{"formula": "Ga₆AuAg₂Li₃O₁₂", "sg": "P3̄1m", "xc": "r²SCAN", "net magnetic moment [μB per atom]": 0.00}
{"formula": "Cd₅CaAs₂Cl₆", "sg": "P3̄m1", "xc": "r²SCAN+rVV10", "net magnetic moment [μB per atom]": 0.00}
{"formula": "Nb₃Ba₄F₂₃", "sg": "Cc", "xc": "r²SCAN", "net magnetic moment [μB per atom]": 0.00}
{"formula": "Hf₃CaO₇", "sg": "R3̄m", "xc": "r²SCAN", "net magnetic moment [μB per atom]": 0.00}
{"formula": "Ca₂La₂NiO₈", "sg": "P2₁/c", "xc": "HSEsol", "net magnetic moment [μB per atom]": 0.00}
{"formula": "Al₄BiAg₃O₁₂", "sg": "Im3̄", "xc": "r²SCAN", "net magnetic moment [μB per atom]": 0.00}
{"formula": "ZnBeAuCu₂", "sg": "I4mm", "xc": "r²SCAN", "net magnetic moment [μB per atom]": 0.00}
{"formula": "ZrHfSc₃CN₄", "sg": "I4mm", "xc": "r²SCAN", "net magnetic moment [μB per atom]": 0.00}
{"formula": "LaBi3O6", "sg": "Ia-3", "xc": "GGA-PBEsol", "net magnetic moment [μB per atom]": 0.00}
{"formula": "CdHg₂Na₂S₄", "sg": "Pbcn", "xc": "r²SCAN+rVV10", "net magnetic moment [μB per atom]": 0.00}
{"formula": "Al₂₅Cu₆Co₂₁Ge₂", "sg": "Pmmm", "xc": "r²SCAN", "remark": "the magnetic order is undecided", "net magnetic moment [μB per atom]": 0.23}
{"formula": "gamma-MnO₂", "sg": "C2/m", "xc": "r²SCAN+U", "net magnetic moment [μB per atom]": 0.33}
{"formula": "Hf₁₂CsB₁₆Sb₈", "sg": "P3̄m1", "xc": "r²SCAN+rVV10", "net magnetic moment [μB per atom]": 0.00}
{"formula": "MnHgAs₄O₁₂", "sg": "P3̄1m", "xc": "r²SCAN+U", "net magnetic moment [μB per atom]": 0.00}
{"formula": "Mn2FePt5", "sg": "P4/mmm", "xc": "r²SCAN", "net magnetic moment [μB per atom]": 0.61}
{"formula": "ZnIrHf", "sg": "Cmcm", "xc": "r²SCAN", "net magnetic moment [μB per atom]": 0.00}
{"formula": "NbO₂Br", "sg": "Pnma", "xc": "r²SCAN+rVV10", "net magnetic moment [μB per atom]": 0.00}
{"formula": "Ti₈Al₁₅AuO₄₀", "sg": "Pm", "xc": "HSE", "net magnetic moment [μB per atom]": 0.00}
{"formula": "ordered Na₀.₇₅Li₀.₂₅BiO₃", "sg": "P2₁/m", "xc": "r²SCAN+rVV10", "net magnetic moment [μB per atom]": 0.00}
{"formula": "Mg₂Cu₈GdLiSi₄Te₄Se₁₂", "sg": "Pm", "xc": "HSEsol", "remark": "the magnetic order is undecided", "net magnetic moment [μB per atom]": 0.00}
{"formula": "Sc₂GdRb₃O₆", "sg": "I4̄2d", "xc": "r²SCAN", "remark": "the magnetic order is undecided", "net magnetic moment [μB per atom]": 0.58}
{"formula": "Ga₃TlAs₄", "sg": "I4̄2m", "xc": "r²SCAN", "net magnetic moment [μB per atom]": 0.00}
{"formula": "Cu2Al2Ge", "sg": "P-3m1", "xc": "r²SCAN", "net magnetic moment [μB per atom]": 0.00}
{"formula": "tetragonal TiSrO₃", "xc": "r²SCAN+rVV10", "net magnetic moment [μB per atom]": 0.00}